When the (010) HgMgS2 surface (space group Pmc2_1, No. 26) (thickness t = 21.0 Å) is calculated with hybrid DFT (HSE06), the calculated band gap is 2.34 eV.

We ran hybrid DFT (HSE06) on Zn substituting for Cd in MgCd2HgTe4 (space group Amm2) (1 in 8) (remark: doubtful: it includes the strain energy of another functional's geometry) and found that its substitution energy is 0.01 eV.